## Y2Mn17C2 [P1]
r2SCAN results
resistivity times mean free path along worst axis: 49.9 ×10⁻¹⁶ Ω m²
spin polarisation of current: 21 %

## WRh2Ir [Cmcm]
r2SCAN results
resistivity times mean free path along worst axis: 13.3 ×10⁻¹⁶ Ω m²

## TbFe6Ga6 [Immm]
r2SCAN results
resistivity times mean free path along worst axis: 27.7 ×10⁻¹⁶ Ω m²
spin polarisation of current: 65 %

## Ta2NiSi [Amm2]
r2SCAN results
resistivity times mean free path along worst axis: 18.9 ×10⁻¹⁶ Ω m²

## Y5ScIr6 [Cmmm]
r2SCAN results
resistivity times mean free path along worst axis: 22.1 ×10⁻¹⁶ Ω m²

## Hf11N12 [P-1]
r2SCAN results
resistivity times mean free path along worst axis: 22.3 ×10⁻¹⁶ Ω m²

## Y2As [Pnma]
r²SCAN+rVV10 results
resistivity times mean free path along worst axis: 32.7 ×10⁻¹⁶ Ω m²

## SrMg6Sn6 [Immm]
r2SCAN results
resistivity times mean free path along worst axis: 29.1 ×10⁻¹⁶ Ω m²

## WMo2 [Fmmm]
r2SCAN results
resistivity times mean free path along worst axis: 8.56 ×10⁻¹⁶ Ω m²

## CsK2(CO3)2 [C2/m]
r2SCAN results
resistivity times mean free path along worst axis: 486 ×10⁻¹⁶ Ω m²
spin polarisation of current: -100 %

## La2AgZn2 [C2/m]
r2SCAN results
resistivity times mean free path along worst axis: 29.6 ×10⁻¹⁶ Ω m²

## Mn2PdPt3 [Pmc21]
r2SCAN results
resistivity times mean free path along worst axis: 30.2 ×10⁻¹⁶ Ω m²
spin polarisation of current: 11 %

## Hf3AlO [Cmcm]
r2SCAN results
resistivity times mean free path along worst axis: 34.8 ×10⁻¹⁶ Ω m²

## Hf6RuZn [I4/mmm]
r2SCAN results
resistivity times mean free path along worst axis: 22.0 ×10⁻¹⁶ Ω m²

## Ag2CuSiS4 [I-4]
r2SCAN results
resistivity times mean free path along worst axis: 46.0 ×10⁻¹⁶ Ω m²
spin polarisation of current: -76 %

## La2Rh2Ag [P4/mbm]
r2SCAN results
resistivity times mean free path along worst axis: 21.3 ×10⁻¹⁶ Ω m²

## ordered Li3Mg0.2Cd0.8 [P4/mmm]
r2SCAN results
resistivity times mean free path along worst axis: 14.0 ×10⁻¹⁶ Ω m²
spin polarisation of current: 12 %

## Ba3Zn3Al [Cmcm]
r2SCAN results
resistivity times mean free path along worst axis: 92.4 ×10⁻¹⁶ Ω m²

## HfCoRu2B [P4/mmm]
r2SCAN results
resistivity times mean free path along worst axis: 19.9 ×10⁻¹⁶ Ω m²

## Ba2Sr3Si4 [P21/c]
r2SCAN results
resistivity times mean free path along worst axis: 144 ×10⁻¹⁶ Ω m²
spin polarisation of current: -15 %

## CoTiTe2 [Cmce]
r²SCAN+rVV10 results
resistivity times mean free path along worst axis: 353 ×10⁻¹⁶ Ω m²
spin polarisation of current: 36 %

## NbNi15Sn4 [P4/mmm]
r2SCAN results
resistivity times mean free path along worst axis: 93.4 ×10⁻¹⁶ Ω m²

## SrLa2Ag3 [P4/mmm]
r2SCAN results
resistivity times mean free path along worst axis: 19.6 ×10⁻¹⁶ Ω m²

## Hf2Pd4ZnAl [P-3m1]
r2SCAN results
resistivity times mean free path along worst axis: 14.9 ×10⁻¹⁶ Ω m²